Simulation summary

Q: What does r²SCAN give for an O atom (bonded to 3 In and 1 Ga; 3.99 Å from the defect) at interstitial H (charge +1; as a hydroxyl; nearest metals Ga at 2.2 Å, In at 2.6 Å, In at 2.6 Å, In at 2.7 Å and In at 2.7 Å) in indium gallium oxide (amorphous, 3 In per 1 Ga) (remark: not checked against measurements; a learned potential made the glass; without the cell's charged background, about 0.2 eV higher per unit of positive charge; with the core hole its sign may differ)?
A: The initial-state chemical shift of the O 1s binding energy from its mean in the defect-free film is 0.17 eV and the change in the atom's initial-state O 1s binding energy on introducing the defect is 0.31 eV.

Q: What does r²SCAN give for an O atom (bonded to 1 In and 2 Ga; 3.85 Å from the defect) at an O vacancy (charge +2; the missing O was bonded to 2 Ga and 1 Zn; nearest metals Ga at 1.9 Å, Zn at 2.1 Å, Ga at 2.6 Å, Ga at 3.4 Å and Ga at 3.4 Å) in a-InGaZnO (In:Ga:Zn = 1:4:1) (remark: not checked against measurements; a learned potential made the glass; includes a lasting rearrangement of the glass; without the cell's charged background, about 0.2 eV higher per unit of positive charge; with the core hole its sign may differ)?
A: The initial-state chemical shift of the O 1s binding energy from its mean in the defect-free film is -0.15 eV and the change in the atom's initial-state O 1s binding energy on introducing the defect is -0.06 eV.

Q: What does r²SCAN give for an O atom (bonded to 3 In and 1 Zn; 3.16 Å from the defect) at an O vacancy holding one H (charge -1; as H on metal; the missing O was bonded to 2 In and 1 Zn; nearest metals In at 1.4 Å, In at 2.0 Å, Zn at 3.1 Å, Zn at 3.2 Å and In at 3.7 Å) in indium zinc oxide (amorphous, 2 In per 1 Zn) (remark: not checked against measurements; a learned potential made the glass; metals trap two of the electrons, and in HSE06 such forms are almost never as stable as charge +1; includes a lasting rearrangement of the glass; without the cell's charged background, about 0.2 eV higher per unit of positive charge; with the core hole its sign may differ)?
A: The initial-state chemical shift of the O 1s binding energy from its mean in the defect-free film is -0.05 eV and the change in the atom's initial-state O 1s binding energy on introducing the defect is -0.20 eV.

Q: What does r²SCAN give for an O atom (bonded to 3 Ga; 3.42 Å from the defect) at an O vacancy holding one H (charge -1; as H on metal; the missing O was bonded to 3 Ga; nearest metals Ga at 1.7 Å, Ga at 1.8 Å, Ga at 2.2 Å, In at 3.2 Å and Ga at 3.4 Å) in indium gallium oxide (amorphous, 1 In per 5 Ga) (remark: not checked against measurements; a learned potential made the glass; metals trap two of the electrons, and in HSE06 such forms are almost never as stable as charge +1; without the cell's charged background, about 0.2 eV higher per unit of positive charge; with the core hole its sign may differ)?
A: The initial-state chemical shift of the O 1s binding energy from its mean in the defect-free film is -0.39 eV and the change in the atom's initial-state O 1s binding energy on introducing the defect is -0.23 eV.

Q: What does r²SCAN give for an O atom (bonded to 3 In and 1 Zn; 3.89 Å from the defect) at an O vacancy with one H 2.9 Å away (charge -1; as H on metal; the missing O was bonded to 2 In, 1 Ga and 1 Zn; the metals nearest to the vacant site are Ga at 1.6 Å, In at 1.9 Å, Zn at 2.3 Å, In at 2.3 Å and Zn at 3.0 Å) in a-InGaZnO (In:Ga:Zn = 2:1:1) (remark: not checked against measurements; a learned potential made the glass; it may ionize in a larger cell; metals trap two of the electrons, and in HSE06 such forms are almost never as stable as charge +1; without the cell's charged background, about 0.2 eV higher per unit of positive charge; with the core hole its sign may differ)?
A: The initial-state chemical shift of the O 1s binding energy from its mean in the defect-free film is -0.19 eV and the change in the atom's initial-state O 1s binding energy on introducing the defect is 0.00 eV.

Q: What does r²SCAN give for an O atom (bonded to 2 Ga and 1 Zn; 2.92 Å from the defect) at an O vacancy (charge +2; the missing O was bonded to 1 In, 1 Ga and 2 Zn; nearest metals Zn at 2.2 Å, Zn at 2.4 Å, Ga at 2.5 Å, In at 2.6 Å and Ga at 3.5 Å) in amorphous InGaZnO4 (remark: not checked against measurements; a learned potential made the glass; without the cell's charged background, about 0.2 eV higher per unit of positive charge; with the core hole its sign may differ)?
A: The initial-state chemical shift of the O 1s binding energy from its mean in the defect-free film is 0.18 eV and the change in the atom's initial-state O 1s binding energy on introducing the defect is 0.16 eV.

Task: estimate the r²SCAN result for an O atom (bonded to 1 In and 2 Ga; 3.45 Å from the defect) at an O vacancy (charge 0; the missing O was bonded to 3 In; nearest metals In at 1.4 Å, In at 2.1 Å, In at 2.2 Å, Ga at 3.1 Å and Zn at 3.3 Å) in a-InGaZnO (In:Ga:Zn = 2:3:1) (remark: not checked against measurements; a learned potential made the glass; with the core hole its sign may differ).
Answer: initial-state chemical shift of the O 1s binding energy from its mean in the defect-free film -0.42 eV and change in the atom's initial-state O 1s binding energy on introducing the defect 0.02 eV

Q: What does r²SCAN give for an O atom (bonded to 2 In and 1 Ga; 2.91 Å from the defect) at an O vacancy (charge +2; the missing O was bonded to 3 In; nearest metals In at 2.3 Å, In at 2.6 Å, Ga at 2.9 Å, In at 3.3 Å and Ga at 3.4 Å) in indium gallium oxide (amorphous, 2 In per 1 Ga) (remark: not checked against measurements; a learned potential made the glass; without the cell's charged background, about 0.2 eV higher per unit of positive charge; with the core hole its sign may differ)?
A: The initial-state chemical shift of the O 1s binding energy from its mean in the defect-free film is 0.15 eV and the change in the atom's initial-state O 1s binding energy on introducing the defect is 0.19 eV.

Q: What does r²SCAN give for an O atom (bonded to 3 Ga; 2.63 Å from the defect) at an O vacancy holding one H (charge +1; as H on metal; the missing O was bonded to 3 Ga; nearest metals Ga at 1.6 Å, Ga at 2.8 Å, Ga at 3.0 Å, Ga at 3.1 Å and Ga at 3.3 Å) in amorphous Ga$_2$O$_3$ (remark: not checked against measurements; a learned potential made the glass; without the cell's charged background, about 0.2 eV higher per unit of positive charge; with the core hole its sign may differ)?
A: The initial-state chemical shift of the O 1s binding energy from its mean in the defect-free film is 0.81 eV and the change in the atom's initial-state O 1s binding energy on introducing the defect is 0.62 eV.

Q: What does r²SCAN give for an O atom (bonded to 2 Ga and 1 Zn; 3.92 Å from the defect) at interstitial H (charge -1; as H on metal; nearest metals Zn at 1.7 Å, Zn at 1.7 Å, Ga at 2.5 Å, Ga at 3.1 Å and Ga at 3.3 Å) in gallium zinc oxide (amorphous, 2 Ga per 1 Zn) (remark: not checked against measurements; a learned potential made the glass; usually not the lowest form at this charge; includes a lasting rearrangement of the glass; without the cell's charged background, about 0.2 eV higher per unit of positive charge; with the core hole its sign may differ)?
A: The initial-state chemical shift of the O 1s binding energy from its mean in the defect-free film is -0.39 eV and the change in the atom's initial-state O 1s binding energy on introducing the defect is -0.11 eV.

Task: estimate the r²SCAN result for an O atom (bonded to 4 Zn; 2.76 Å from the defect) at interstitial H (charge -1; as a hydroxyl; nearest metals Zn at 2.4 Å, Zn at 2.4 Å, In at 2.6 Å, Zn at 2.7 Å and In at 2.9 Å) in indium zinc oxide (amorphous, 1 In per 5 Zn) (remark: not checked against measurements; a learned potential made the glass; it may ionize in a larger cell; metals trap two of the electrons, and in HSE06 such forms are almost never as stable as charge +1; without the cell's charged background, about 0.2 eV higher per unit of positive charge; with the core hole its sign may differ).
Answer: initial-state chemical shift of the O 1s binding energy from its mean in the defect-free film 0.10 eV and change in the atom's initial-state O 1s binding energy on introducing the defect 0.01 eV

Task: estimate the r²SCAN result for an O atom (bonded to 1 Ga and 2 Zn; 2.92 Å from the defect) at an O vacancy holding two H (charge 0; as two H on metals; the missing O was bonded to 1 Ga and 2 Zn; nearest metals Ga at 1.8 Å, Zn at 2.0 Å, Zn at 2.1 Å, Zn at 2.8 Å and Zn at 3.7 Å) in gallium zinc oxide (amorphous, 1 Ga per 1 Zn) (remark: not checked against measurements; a learned potential made the glass; with the core hole its sign may differ).
Answer: initial-state chemical shift of the O 1s binding energy from its mean in the defect-free film -0.50 eV and change in the atom's initial-state O 1s binding energy on introducing the defect 0.25 eV

Q: What does r²SCAN give for an O atom (bonded to 2 In and 2 Zn; 3.62 Å from the defect) at an O vacancy with one H 2.0 Å away (charge -1; as H on metal; the missing O was bonded to 3 In and 1 Zn; the metals nearest to the vacant site are Zn at 1.5 Å, In at 2.0 Å, In at 2.3 Å, In at 2.8 Å and In at 3.0 Å) in indium zinc oxide (amorphous, 1 In per 1 Zn) (remark: not checked against measurements; a learned potential made the glass; it may ionize in a larger cell; metals trap two of the electrons, and in HSE06 such forms are almost never as stable as charge +1; without the cell's charged background, about 0.2 eV higher per unit of positive charge; with the core hole its sign may differ)?
A: The initial-state chemical shift of the O 1s binding energy from its mean in the defect-free film is -0.35 eV and the change in the atom's initial-state O 1s binding energy on introducing the defect is 0.04 eV.

Q: What does r²SCAN give for an O atom (bonded to 3 Ga; 2.87 Å from the defect) at interstitial H (charge -1; as a hydroxyl; nearest metals Ga at 2.5 Å, In at 2.5 Å, In at 2.7 Å, In at 2.7 Å and In at 2.8 Å) in indium gallium oxide (amorphous, 1 In per 1 Ga) (remark: not checked against measurements; a learned potential made the glass; it may ionize in a larger cell; metals trap two of the electrons, and in HSE06 such forms are almost never as stable as charge +1; includes a lasting rearrangement of the glass; without the cell's charged background, about 0.2 eV higher per unit of positive charge; with the core hole its sign may differ)?
A: The initial-state chemical shift of the O 1s binding energy from its mean in the defect-free film is 0.33 eV and the change in the atom's initial-state O 1s binding energy on introducing the defect is 0.21 eV.

Task: estimate the r²SCAN result for an O atom (bonded to 1 In and 2 Ga; 1.83 Å from the defect) at an O vacancy holding two H (charge +2; as one H on metal and a hydroxyl; the missing O was bonded to 3 Ga; nearest metals Ga at 2.0 Å, Ga at 2.1 Å, Ga at 2.3 Å, Ga at 2.8 Å and Ga at 3.1 Å) in amorphous In-Ga oxide (In:Ga = 1:2) (remark: not checked against measurements; a learned potential made the glass; without the cell's charged background, about 0.2 eV higher per unit of positive charge; with the core hole its sign may differ).
Answer: initial-state chemical shift of the O 1s binding energy from its mean in the defect-free film 0.16 eV and change in the atom's initial-state O 1s binding energy on introducing the defect 0.46 eV

Task: estimate the r²SCAN result for an O atom (bonded to 2 In and 2 Ga; 3.09 Å from the defect) at an O vacancy with one H 3.1 Å away (charge -1; as H on metal; the missing O was bonded to 2 Ga and 1 Zn; the metals nearest to the vacant site are In at 1.8 Å, Zn at 2.1 Å, Ga at 2.7 Å, In at 3.0 Å and Ga at 3.1 Å) in a-InGaZnO (In:Ga:Zn = 1:1:2) (remark: not checked against measurements; a learned potential made the glass; it may ionize in a larger cell; metals trap two of the electrons, and in HSE06 such forms are almost never as stable as charge +1; without the cell's charged background, about 0.2 eV higher per unit of positive charge; with the core hole its sign may differ).
Answer: initial-state chemical shift of the O 1s binding energy from its mean in the defect-free film 0.13 eV and change in the atom's initial-state O 1s binding energy on introducing the defect -0.40 eV

Task: estimate the r²SCAN result for an O atom (bonded to 3 In; 3.42 Å from the defect) at an O vacancy holding one H (charge +1; as H on metal; the missing O was bonded to 3 In and 1 Ga; nearest metals Ga at 1.9 Å, In at 2.3 Å, In at 2.5 Å, In at 2.8 Å and In at 3.5 Å) in a-InGaZnO (In:Ga:Zn = 10:1:1) (remark: not checked against measurements; a learned potential made the glass; without the cell's charged background, about 0.2 eV higher per unit of positive charge; with the core hole its sign may differ).
Answer: initial-state chemical shift of the O 1s binding energy from its mean in the defect-free film -0.84 eV and change in the atom's initial-state O 1s binding energy on introducing the defect 0.14 eV

Q: What does r²SCAN give for an O atom (bonded to 2 In and 1 Zn; 3.66 Å from the defect) at an O vacancy with two H 4.1 and 4.2 Å away (charge 0; as two H on metals; the missing O was bonded to 4 In; the metals nearest to the vacant site are In at 2.3 Å, In at 2.6 Å, In at 2.6 Å, In at 2.8 Å and Zn at 3.0 Å) in indium zinc oxide (amorphous, 1 In per 2 Zn) (remark: not checked against measurements; a learned potential made the glass; with the core hole its sign may differ)?
A: The initial-state chemical shift of the O 1s binding energy from its mean in the defect-free film is -0.50 eV and the change in the atom's initial-state O 1s binding energy on introducing the defect is -0.04 eV.

Task: estimate the r²SCAN result for an O atom (bonded to 3 In; 3.53 Å from the defect) at an O vacancy holding one H (charge -1; as H on metal; the missing O was bonded to 2 In, 1 Ga and 1 Zn; nearest metals In at 1.7 Å, Ga at 1.8 Å, Zn at 2.3 Å, In at 2.5 Å and Zn at 3.8 Å) in a-InGaZnO (In:Ga:Zn = 4:1:1) (remark: not checked against measurements; a learned potential made the glass; metals trap two of the electrons, and in HSE06 such forms are almost never as stable as charge +1; without the cell's charged background, about 0.2 eV higher per unit of positive charge; with the core hole its sign may differ).
Answer: initial-state chemical shift of the O 1s binding energy from its mean in the defect-free film -0.22 eV and change in the atom's initial-state O 1s binding energy on introducing the defect -0.08 eV

Q: What does r²SCAN give for an O atom (bonded to 1 In, 1 Ga and 1 Zn; 2.96 Å from the defect) at an O vacancy (charge +2; the missing O was bonded to 1 In, 1 Ga and 1 Zn; nearest metals In at 2.1 Å, Ga at 2.1 Å, Zn at 2.4 Å, In at 3.2 Å and Ga at 3.3 Å) in amorphous In-Ga-Zn oxide (In:Ga:Zn = 3:1:1) (remark: not checked against measurements; a learned potential made the glass; without the cell's charged background, about 0.2 eV higher per unit of positive charge; with the core hole its sign may differ)?
A: The initial-state chemical shift of the O 1s binding energy from its mean in the defect-free film is -0.16 eV and the change in the atom's initial-state O 1s binding energy on introducing the defect is 0.05 eV.

Q: What does r²SCAN give for an O atom (neighbours Zn at 1.83 Å (which has 4 O), Ga at 1.83 Å (4 O), Zn at 1.92 Å (4 O); 2.37 Å from the defect) at an O vacancy with one H 2.6 Å away (charge -1; as H on metal; the missing O was bonded to 1 Ga and 3 Zn; the metals nearest to the vacant site are Ga at 1.5 Å, Zn at 1.7 Å, Zn at 1.8 Å, Zn at 3.0 Å and Ga at 3.3 Å) in a-InGaZnO (In:Ga:Zn = 1:3:2) (remark: not checked against measurements; a learned potential made the glass; metals trap two of the electrons, and in HSE06 such forms are almost never as stable as charge +1; without the cell's charged background, about 0.2 eV higher per unit of positive charge; with the core hole its sign may differ)?
A: The initial-state chemical shift of the O 1s binding energy from its mean in the defect-free film is -0.76 eV and the change in the atom's initial-state O 1s binding energy on introducing the defect is -1.01 eV.

Task: estimate the r²SCAN result for an O atom (bonded to 1 In, 1 Ga and 1 Zn; 2.62 Å from the defect) at interstitial H (charge -1; as H on metal; nearest metals In at 1.8 Å, Ga at 2.5 Å, Zn at 2.7 Å, In at 3.0 Å and Ga at 3.1 Å) in amorphous In-Ga-Zn oxide (In:Ga:Zn = 3:2:1) (remark: not checked against measurements; a learned potential made the glass; usually not the lowest form at this charge; without the cell's charged background, about 0.2 eV higher per unit of positive charge; with the core hole its sign may differ).
Answer: initial-state chemical shift of the O 1s binding energy from its mean in the defect-free film -0.45 eV and change in the atom's initial-state O 1s binding energy on introducing the defect -0.08 eV

Task: estimate the r²SCAN result for an O atom (bonded to 1 In and 2 Ga; 2.88 Å from the defect) at an O vacancy holding one H (charge +1; as H on metal; the missing O was bonded to 1 Ga and 3 Zn; nearest metals Zn at 1.8 Å, Zn at 2.0 Å, Zn at 2.3 Å, Ga at 2.9 Å and Zn at 3.4 Å) in a-InGaZnO (In:Ga:Zn = 2:1:3) (remark: not checked against measurements; a learned potential made the glass; without the cell's charged background, about 0.2 eV higher per unit of positive charge; with the core hole its sign may differ).
Answer: initial-state chemical shift of the O 1s binding energy from its mean in the defect-free film -0.02 eV and change in the atom's initial-state O 1s binding energy on introducing the defect -0.12 eV

Task: estimate the r²SCAN result for an O atom (bonded to 4 Zn; 3.64 Å from the defect) at an O vacancy holding one H (charge +1; as H on metal; the missing O was bonded to 1 Ga and 3 Zn; nearest metals Ga at 1.7 Å, Zn at 2.2 Å, Zn at 2.3 Å, Zn at 2.6 Å and Zn at 3.4 Å) in amorphous Ga-Zn oxide (Ga:Zn = 1:2) (remark: not checked against measurements; a learned potential made the glass; without the cell's charged background, about 0.2 eV higher per unit of positive charge; with the core hole its sign may differ).
Answer: initial-state chemical shift of the O 1s binding energy from its mean in the defect-free film 0.10 eV and change in the atom's initial-state O 1s binding energy on introducing the defect 0.09 eV

Q: What does r²SCAN give for an O atom (bonded to 4 In; 2.48 Å from the defect) at an O vacancy (charge +2; the missing O was bonded to 3 In; nearest metals In at 2.1 Å, In at 2.2 Å, In at 2.5 Å, In at 3.4 Å and In at 3.8 Å) in amorphous In$_2$O$_3$ (remark: not checked against measurements; a learned potential made the glass; without the cell's charged background, about 0.2 eV higher per unit of positive charge; with the core hole its sign may differ)?
A: The initial-state chemical shift of the O 1s binding energy from its mean in the defect-free film is 0.84 eV and the change in the atom's initial-state O 1s binding energy on introducing the defect is 0.64 eV.

Q: What does r²SCAN give for an O atom (bonded to 4 Zn; 2.82 Å from the defect) at an O vacancy holding one H (charge +1; as H on metal; the missing O was bonded to 1 Ga and 2 Zn; nearest metals Ga at 1.7 Å, Zn at 1.9 Å, Zn at 2.1 Å, Ga at 3.2 Å and Zn at 3.2 Å) in gallium zinc oxide (amorphous, 1 Ga per 5 Zn) (remark: not checked against measurements; a learned potential made the glass; without the cell's charged background, about 0.2 eV higher per unit of positive charge; with the core hole its sign may differ)?
A: The initial-state chemical shift of the O 1s binding energy from its mean in the defect-free film is 0.25 eV and the change in the atom's initial-state O 1s binding energy on introducing the defect is 0.36 eV.

Q: What does r²SCAN give for an O atom (bonded to 4 Zn; 2.76 Å from the defect) at an O vacancy holding two H (charge 0; as two H on metals; the missing O was bonded to 1 In, 1 Ga and 2 Zn; nearest metals Ga at 1.8 Å, Zn at 2.1 Å, In at 2.4 Å, Zn at 2.6 Å and Ga at 3.3 Å) in a-InGaZnO (In:Ga:Zn = 1:1:4) (remark: not checked against measurements; a learned potential made the glass; with the core hole its sign may differ)?
A: The initial-state chemical shift of the O 1s binding energy from its mean in the defect-free film is 0.15 eV and the change in the atom's initial-state O 1s binding energy on introducing the defect is -0.05 eV.

Q: What does r²SCAN give for an O atom (bonded to 1 In and 3 Zn; 3.01 Å from the defect) at an O vacancy holding two H (charge +2; as one H on metal and a hydroxyl; the missing O was bonded to 1 Ga and 3 Zn; nearest metals Ga at 1.6 Å, Zn at 2.1 Å, Zn at 2.1 Å, Zn at 2.6 Å and In at 3.4 Å) in amorphous In-Ga-Zn oxide (In:Ga:Zn = 1:3:6) (remark: not checked against measurements; a learned potential made the glass; without the cell's charged background, about 0.2 eV higher per unit of positive charge; with the core hole its sign may differ)?
A: The initial-state chemical shift of the O 1s binding energy from its mean in the defect-free film is -0.31 eV and the change in the atom's initial-state O 1s binding energy on introducing the defect is -0.01 eV.

Q: What does r²SCAN give for an O atom (bonded to 3 Ga and 1 Zn; to 3 Ga without the defect; 2.32 Å from the defect) at an O vacancy (charge +2; the missing O was bonded to 2 Ga and 1 Zn; nearest metals Ga at 1.8 Å, Zn at 2.4 Å, Ga at 2.5 Å, Ga at 3.2 Å and Ga at 3.5 Å) in gallium zinc oxide (amorphous, 5 Ga per 1 Zn) (remark: not checked against measurements; a learned potential made the glass; without the cell's charged background, about 0.2 eV higher per unit of positive charge; with the core hole its sign may differ)?
A: The initial-state chemical shift of the O 1s binding energy from its mean in the defect-free film is 1.04 eV and the change in the atom's initial-state O 1s binding energy on introducing the defect is 0.39 eV.

Task: estimate the r²SCAN result for an O atom (bonded to 4 In; 2.74 Å from the defect) at interstitial H (charge +1; as a hydroxyl; nearest metals Zn at 2.5 Å, Zn at 2.5 Å, In at 2.7 Å, In at 2.7 Å and In at 2.8 Å) in indium zinc oxide (amorphous, 5 In per 1 Zn) (remark: not checked against measurements; a learned potential made the glass; without the cell's charged background, about 0.2 eV higher per unit of positive charge; with the core hole its sign may differ).
Answer: initial-state chemical shift of the O 1s binding energy from its mean in the defect-free film -0.11 eV and change in the atom's initial-state O 1s binding energy on introducing the defect -0.19 eV

Q: What does r²SCAN give for an O atom (bonded to 1 In and 3 Zn; 3.80 Å from the defect) at an O vacancy (charge 0; the missing O was bonded to 2 In and 1 Zn; nearest metals Zn at 1.2 Å, In at 1.9 Å, In at 2.1 Å, Zn at 3.2 Å and Zn at 3.4 Å) in amorphous In-Zn oxide (In:Zn = 1:3) (remark: not checked against measurements; a learned potential made the glass; with the core hole its sign may differ)?
A: The initial-state chemical shift of the O 1s binding energy from its mean in the defect-free film is 0.04 eV and the change in the atom's initial-state O 1s binding energy on introducing the defect is 0.10 eV.

Q: What does r²SCAN give for an O atom (bonded to 2 Ga and 1 Zn; 2.69 Å from the defect) at an O vacancy holding one H (charge +1; as H on metal; the missing O was bonded to 1 In and 2 Ga; nearest metals Ga at 1.6 Å, Ga at 2.8 Å, In at 2.8 Å, In at 2.9 Å and Zn at 3.2 Å) in a-InGaZnO (In:Ga:Zn = 1:2:1) (remark: not checked against measurements; a learned potential made the glass; without the cell's charged background, about 0.2 eV higher per unit of positive charge; with the core hole its sign may differ)?
A: The initial-state chemical shift of the O 1s binding energy from its mean in the defect-free film is -0.01 eV and the change in the atom's initial-state O 1s binding energy on introducing the defect is -0.01 eV.